Hg4S3Te (space group I-42m) (Fmm2 order) was studied in PBEsol, where its density equals 7.724 g/cm³, its mean distance to the nearest neighbour equals 2.584 Å, its lattice constant a equals 6.049 Å and its lattice constant c equals 24.12 Å.